Crystal	Space group	Method	Remark	Result
rhombohedral AuPd	R$\bar{3}$m	PBE	-	avg. Fermi velocity v$_{F}$ 5.093 10⁵ m/s
monoclinic HfY$_{2}$GeO$_{7}$	Cm	r2SCAN	-	distance from germanium to the closest atom in its first coordination shell 1.727 Å; longest Ge bond length in the first coordination shell 1.937 Å
tetragonal TlLiBr$_{2}$	P4/mmm	AM05	doubtful	hole effective mass m$_{h}$* harmonically averaged over directions 3.784 m0
orthorhombic TiSiO$_{4}$	Pmc2$_{1}$	PBE	-	G$_{H}$ 24.73 GPa; VRH-averaged elastic modulus E 58.06 GPa; Poisson's ratio ν$_{H}$ in the Hill approximation 0.174; longitudinal wave velocity of the polycrystalline aggregate 5.564 km/s; polycrystalline transverse sound velocity 3.496 km/s; Debye temperature from elastic wave velocities 428.4 K